Computed values

Formula	Space group	Case	Functional	Remark	Result
monoclinic AsITe	C2/m	-	r2SCAN+rVV10	-	ε(0) 69
smirnite (Bi2O5Te)	-	-	r2SCAN+rVV10	-	electron band mass 0.84 m_0
La2NiAu2Bi4	P4mm	-	the learned potential PET-OMATPES, at its own relaxed structure and not DFT's	-	MLFF-relaxed volume 26.11 Å^3/atom; ML-potential formation energy at its own relaxed geometry -0.586 eV/atom; MLIP E_hull (MLIP-relaxed structure) 116 meV atom⁻¹
orthorhombic F6Na2Sn	Fddd	-	r2SCAN+rVV10	-	lowest optical phonon frequency at Γ 46 cm⁻¹; highest zone-centre phonon wavenumber with the longitudinal-optical (LO) correction 611 cm⁻¹
tetragonal AuKS2	P4/mbm	-	r2SCAN+rVV10	-	ΔEf -0.7 eV/atom
tetragonal AgBI4	I-4	-	r2SCAN+rVV10	-	net magnetization 0.0 μB per atom
orthorhombic Ac2O2Te	Amm2	-	r2SCAN+rVV10	-	electron band mass 1.44 m_0
tetragonal Li2RuSi	P42/mmc	-	DFT-r2SCAN	-	average volume per atom 12 Å^3/atom
monoclinic AgSSe	P2/m	-	DFT-r2SCAN	-	mass density 5.52 g cm⁻³; energy above the lowest-energy combination of other phases 15 meV atom⁻¹; atomisation energy per atom 2.85 eV/atom; DOS(EF) 0.44 per eV per atom
orthorhombic B4NbSc	Pmmm	-	DFT-r2SCAN	-	ΔEf -0.9 eV/atom
hexagonal CaSiZn	P63/mmc	-	DFT-r2SCAN	-	mass density 3.51 g cm⁻³; energy above the lowest-energy combination of other phases -73 meV atom⁻¹; atomisation energy per atom 3.27 eV/atom; DOS(EF) 0.14 per eV per atom
LiScAs	Pnma	no spin	DFT-r2SCAN	-	mass density 4.10 g cm⁻³; atomisation energy per atom 3.89 eV/atom; DOS(EF) 0.76 per eV per atom
LiRh2Sn	Fm-3m	-	DFT-PBEsol	-	ω_log 16.1 meV; electron–phonon coupling constant times mean square phonon energy 48 meV²
monoclinic BiS2	C2/m	-	r2SCAN+rVV10	-	lowest optical phonon frequency at Γ 27 cm⁻¹; highest zone-centre phonon wavenumber with the longitudinal-optical (LO) correction 494 cm⁻¹; average frequency of the IR-active modes 79 cm⁻¹
tetragonal HPRuSr	P4/nmm	-	a learned potential, Reuss's bound at 300 K, on a structure that the potential relaxed and DFT didn't	-	Reuss bulk modulus at room temperature from a machine-learning interatomic potential 69.3 GPa
WReTe2	P-4m2	-	r2SCAN+rVV10	-	calculated E_gap 0.0 eV
Hf2SnGeTe6	Cm	gap: G0W0, wavelength: 1064, thickness: 500	r2SCAN+rVV10 with independent particles and G0W0's gap, where absorption reaches 1 per μm	by direct transitions alone, 0.22 eV above the indirect gap	E(α = 1 μm⁻¹) 0.86 eV
LaGaAlH	P3m1	-	DFT-r2SCAN	-	mass density 5.39 g cm⁻³; energy above the lowest-energy combination of other phases -34 meV atom⁻¹; atomisation energy per atom 3.85 eV/atom; DOS(EF) 0.02 per eV per atom
NaCl-type GeTh	-	-	phonons alone in r2SCAN, at 300 K	-	300 K mean free path of conduction electrons 24.5 nm
tetragonal GaLiN4Si2	I-4	-	r2SCAN+rVV10	-	mass density 4.01 g cm⁻³; energy above the lowest-energy combination of other phases 23 meV atom⁻¹; atomisation energy per atom 5.37 eV/atom
tetragonal H4InLi	I41/a	-	an optimally tuned hybrid (PBE-based, with a spin-orbit correction)	-	offset of the lowest direct gap above the band gap, calculated with the optimally tuned hybrid 0.04 eV
tetragonal BaSSnTe	P4mm	-	r2SCAN+rVV10	-	mass density 5.00 g cm⁻³; atomisation energy per atom 4.15 eV/atom
orthorhombic Cl2IK	Pbca	-	r2SCAN+rVV10	-	compression modulus 14 GPa
orthorhombic PScY	Pnma	wavelength: 633, thickness: 10	PBEsol, from the optical spectrum	-	Drude plasma frequency 2.30 eV